First-principles data

formula; space group; case; theory; film's refractive index n at 193 nm; film's extinction coefficient k at 193 nm
YRhO3; Pnma; gap: own, wavelength: 193, period: 100, width: 30, height: 150; r2SCAN with the gap of VASP's r2SCAN, with independent particles; 2.07; 1.36
Ni2AlB2; Cmmm; gap: HSE06, wavelength: 193, period: 100, width: 30, height: 150; r2SCAN, with independent particles; 2.30; 2.15